DFT results

According to r2SCAN meta-GGA, an O atom (bonded to 3 In; 3.16 Å from the defect) at an O vacancy holding one H (charge +1; as H on metal; the missing O was bonded to 4 In; nearest metals In at 2.1 Å, In at 2.2 Å, In at 2.3 Å, In at 2.8 Å and In at 3.8 Å) in amorphous In-Ga-Zn oxide (In:Ga:Zn = 4:1:1) (remark: not checked against measurements; a learned potential made the glass; without the cell's charged background, about 0.2 eV higher per unit of positive charge; with the core hole its sign may differ) has an initial-state O 1s binding-energy shift (relative to its element's mean in the defect-free film) of -0.44 eV and an initial-state O 1s binding-energy shift (relative to the same atom without the defect) of 0.11 eV.